Within RPBE//r2SCAN+rVV10, the removal of one surface atom as SiCl(g) on 4H-SiC(11-20) dosed from the pristine state to 3.7 adsorbed HCl per nm² (1.07 nm² cell) (remark: not checked against measurements; an upper bound) is found to have a ΔE$_{removal}$ at the most favorable site found, with any ligands drawn from the surface of 7.63 eV.
The removal of one surface atom as GeI4(g) on originally adsorbate-free Ge(100) with buckled dimer rows in p(2×2) order, with 7.8 I nm⁻² added by adsorption (1.28 nm² cell) was studied in RPBE//r2SCAN+rVV10 (remark: not checked against measurements; a rebuilt layer, which a real surface needn't reach; an upper bound), where its ΔE$_{removal}$ at the most favorable site found, with any ligands drawn from the surface equals -0.03 eV.
The removal of one surface atom as SiCl(g) on OH-terminated Si(111) (one OH per top Si) with 0.9 OH per nm² replaced by Cl (1.15 nm² cell) was studied in r2SCAN+rVV10 (remark: not checked against measurements; an upper bound), where its ΔE$_{removal}$ at the most favorable site found, with any ligands drawn from the surface equals 6.31 eV.
Within rev-vdW-DF2//r2SCAN+rVV10, the removal of one surface atom as SrCl2(g) on hydroxylated tetragonal SrTiO$_{3}$(001) surface with SrO termination in reconstructed form, carrying OH that bridge two Sr and lattice OH, after 6.6 OH per nm² were exchanged for Cl (1.21 nm² cell) (remark: not checked against measurements; a rebuilt layer, which a real surface needn't reach; an upper bound) is found to have a ΔE$_{removal}$ at the most favorable site found, with any ligands drawn from the surface of 3.57 eV.
The removal of one surface atom as ZrBr(g) on Br adsorbed on clean ZrN(100), coverage 9.5 nm⁻² (0.84 nm² cell) was studied in r2SCAN+rVV10 (remark: not checked against measurements; an upper bound), where its ΔE$_{removal}$ at the most favorable site found, with any ligands drawn from the surface equals 7.40 eV.
Within r2SCAN+rVV10, the removal of one surface atom as CCl4(g) on diamond(111), with one H on each top C atom, after replacing 4.6 H per nm² by Cl (0.88 nm² cell) (remark: not checked against measurements; an upper bound) is found to have a ΔE$_{removal}$ at the most favorable site found, with any ligands drawn from the surface of 11.82 eV.
Within HSE06//r2SCAN+rVV10, the removal of one surface atom as GaF3(g) on (0001)-oriented GaN with OH (θ = 0.75) and H$_{2}$O (θ = 0.25) preadsorbed on separate top Ga atoms, plus HF adsorbed at an areal density of 3.8 × 10¹⁴ cm⁻² (1.05 nm² cell) (remark: not checked against measurements; a rebuilt layer, which a real surface needn't reach; an upper bound; the polar slab has an unscreened field; the starting surface has a lower form) is found to have a ΔE$_{removal}$ at the most favorable site found, with any ligands drawn from the surface of 3.45 eV.
Within rev-vdW-DF2//r2SCAN+rVV10, the removal of one surface atom as Ir(g) on Ir(100) + 6.8 Cl/nm² (adsorbed on the bare surface) (1.18 nm² cell) (remark: not checked against measurements; an upper bound) is found to have a ΔE$_{removal}$ at the most favorable site found, with any ligands drawn from the surface of 8.14 eV.